* LiGa2Al2 (I4/mmm): r²SCAN solar absorptance αs (flat surface) 20 %, −ε′/ε″ (250 nm) 4.55, optical reflectance for 250 nm light 88 %, visible light transmittance of a film 10 nm thick 10 %, reflectance contrast between polarisations at 250 nm 3 points
* LiZnAl (Imma): r²SCAN solar absorptance αs (flat surface) 29 %, −ε′/ε″ (250 nm) 1.64, optical reflectance for 250 nm light 68 %, visible light transmittance of a film 10 nm thick 10 %, reflectance contrast between polarisations at 250 nm 7 points
* SrIrB (P-6m2): r²SCAN solar absorptance αs (flat surface) 48 %, −ε′/ε″ (633 nm) 0.00, optical reflectance for 633 nm light 33 %, visible light transmittance of a film 10 nm thick 31 %, reflectance contrast between polarisations at 633 nm 7 points, ωp,mid/ωp,max (principal values) 1
* Li4Zn5Si3 (P-6m2): r²SCAN+rVV10 solar absorptance αs (flat surface) 34 %, −ε′/ε″ (633 nm) 0.25, optical reflectance for 633 nm light 53 %, visible light transmittance of a film 10 nm thick 31 %, reflectance contrast between polarisations at 633 nm 51 points
* YNiSi (P-6m2): r²SCAN solar absorptance αs (flat surface) 38 %, −ε′/ε″ (633 nm) 0.71, optical reflectance for 633 nm light 66 %, reflectance contrast between polarisations at 633 nm 9 points, ωp,mid/ωp,max (principal values) 1
* BaSr2Cu6Al3 (P-3m1): r²SCAN solar absorptance αs (flat surface) 35 %, −ε′/ε″ (555 nm) 1.06, optical reflectance for 555 nm light 63 %, visible light transmittance of a film 10 nm thick 50 %, reflectance contrast between polarisations at 555 nm 37 points, ωp,mid/ωp,max (principal values) 1
* Y2CuAl (Fm-3m): r²SCAN solar absorptance αs (flat surface) 48 %, −ε′/ε″ (555 nm) 0.00, optical reflectance for 555 nm light 44 %, visible light transmittance of a film 10 nm thick 31 %, reflectance contrast between polarisations at 555 nm 0 points, ωp,mid/ωp,max (principal values) 1
* BaCo2P2 (I4/mmm): r²SCAN solar absorptance αs (flat surface) 52 %, −ε′/ε″ (800 nm) 0.20, optical reflectance for 800 nm light 51 %, visible light transmittance of a film 10 nm thick 42 %, reflectance contrast between polarisations at 800 nm 1 points
* Ca2Pb5Sb (P4/mmm): r²SCAN solar absorptance αs (flat surface) 20 %, −ε′/ε″ (532 nm) 1.82, optical reflectance for 532 nm light 81 %, visible light transmittance of a film 10 nm thick 23 %, reflectance contrast between polarisations at 532 nm 4 points, ωp,mid/ωp,max (principal values) 0.66
* SrAlSi (P-6m2): r²SCAN solar absorptance αs (flat surface) 58 %, −ε′/ε″ (300 nm) 0.35, optical reflectance for 300 nm light 55 %, visible light transmittance of a film 10 nm thick 42 %
* CuAuGa8 (Cmmm): r²SCAN solar absorptance αs (flat surface) 21 %, −ε′/ε″ (633 nm) 0.93, optical reflectance for 633 nm light 78 %, visible light transmittance of a film 10 nm thick 13 %, reflectance contrast between polarisations at 633 nm 1 points, average interband ε2 from 800 to 2500 nm 60.3
* YTh2Sb2Te (P3m1): r²SCAN solar absorptance αs (flat surface) 54 %, −ε′/ε″ (800 nm) 0.08, optical reflectance for 800 nm light 32 %, visible light transmittance of a film 10 nm thick 54 %
* K2Ba2Pt (P3m1): r²SCAN+rVV10 solar absorptance αs (flat surface) 47 %
* LiSr2Mg3 (P63/mmc): r²SCAN solar absorptance αs (flat surface) 22 %, −ε′/ε″ (300 nm) 1.02, optical reflectance for 300 nm light 51 %, visible light transmittance of a film 10 nm thick 57 %
* LiInSn4 (P4/mmm): r²SCAN solar absorptance αs (flat surface) 21 %, −ε′/ε″ (250 nm) 1.85, optical reflectance for 250 nm light 72 %, visible light transmittance of a film 10 nm thick 14 %
* Mg5Ti2Si2C (P-3m1): r²SCAN solar absorptance αs (flat surface) 28 %, −ε′/ε″ (633 nm) 0.62, optical reflectance for 633 nm light 70 %, visible light transmittance of a film 10 nm thick 18 %, reflectance contrast between polarisations at 633 nm 1 points
* BaCuSn2 (Cmcm): r²SCAN solar absorptance αs (flat surface) 47 %, −ε′/ε″ (633 nm) 0.00, optical reflectance for 633 nm light 49 %, visible light transmittance of a film 10 nm thick 32 %
* palladium diantimonide (Pnnm): r²SCAN solar absorptance αs (flat surface) 40 %, −ε′/ε″ (633 nm) 0.00, optical reflectance for 633 nm light 60 %, visible light transmittance of a film 10 nm thick 13 %, reflectance contrast between polarisations at 633 nm 1 points, average interband ε2 from 800 to 2500 nm 28.4
* Pd3ZnIn2 (P4/mmm): r²SCAN solar absorptance αs (flat surface) 27 %, −ε′/ε″ (633 nm) 1.92, optical reflectance for 633 nm light 74 %, visible light transmittance of a film 10 nm thick 59 %, reflectance contrast between polarisations at 633 nm 5 points, ωp,mid/ωp,max (principal values) 1
* Ba2MgGe2 (P4/mbm): r²SCAN solar absorptance αs (flat surface) 57 %, −ε′/ε″ (555 nm) 0.00, optical reflectance for 555 nm light 43 %, visible light transmittance of a film 10 nm thick 29 %, reflectance contrast between polarisations at 555 nm 9 points, ωp,mid/ωp,max (principal values) 1
* dihafnium selenide (P6_3/mmc): r²SCAN+rVV10 solar absorptance αs (flat surface) 55 %, −ε′/ε″ (633 nm) 0.00, optical reflectance for 633 nm light 45 %, visible light transmittance of a 10 nm thick film 24 %
* NaMo6S8 (R-3): r²SCAN solar absorptance αs (flat surface) 62 %, visible light transmittance of a film 200 nm thick 0.0 %, ωp,mid/ωp,max (principal values) 0.81, optical reflectance for 555 nm light 37 %, −ε′/ε″ (555 nm) 0.00, reflectance contrast between polarisations at 555 nm 6 points
* TaWAs4 (Cm): r²SCAN solar absorptance αs (flat surface) 53 %, −ε′/ε″ (633 nm) 0.00, optical reflectance for 633 nm light 46 %, visible light transmittance of a film 10 nm thick 22 %
* Hg5O (P-3m1): r²SCAN+rVV10 solar absorptance αs (flat surface) 34 %, −ε′/ε″ (633 nm) 0.54, optical reflectance for 633 nm light 69 %, visible light transmittance of a film 10 nm thick 23 %, reflectance contrast between polarisations at 633 nm 1 points, ωp,mid/ωp,max (principal values) 1